Computed values

hydroxylated monoclinic HfO2(-111), with 2.3 terminal OH and 2.3 bridging OH per nm², surface O atom (bonded to H and Hf, and to Si of the adsorbate; donating an H bond to Br; 0.1 Å above the adsorbate-free surface's top heavy atom) beside reacted SiBr4 (split into Br3Si (on Hf and O) and Br (on Hf)), coverage 0.76 per nm² by r²SCAN+rVV10 (remark: other products may be lower) -> O-H bond distance 0.99 Å, O-Hf bond distance 2.17 Å, oxygen–silicon bond distance to the adsorbate 1.69 Å, d(H···Br) of the donated H-bond 2.22 Å
hydroxyl-covered m-ZrO₂(1̄11) with terminal OH at 2.3/nm², bridging OH at 2.3/nm² and H₂O at 2.3/nm², surface O atom (bonded to H and Zr, and to Zn of the adsorbate; level with the adsorbate-free surface's top heavy atom) beside the adsorbed product of the step O-H* + ZnEt2 → O-ZnEt* + C2H6, θ = 0.75 nm⁻² by r²SCAN+rVV10 (remark: the product may have lower forms) -> O-H bond distance 0.96 Å, O-Zr bond distance 2.14 Å, oxygen–zinc bond distance to the adsorbate 1.97 Å